First-principles data

1. CaSc2ZrO6 (P2_1/c, #14): DFT (PBEsol) lattice constant a 8.887 Å, cell length b 5.141 Å, c-axis lattice parameter 5.507 Å, density ρ 4.189 g/cc, ⟨dNN⟩ 2.056 Å, angle β between the conventional lattice vectors a and c 91.69 deg
2. (010) ordered GeS0.5Te0.5 surface (Cm, #8), 6.0 Å slab: HSE03 calculated lowest direct band-gap energy E_dir 1.321 eV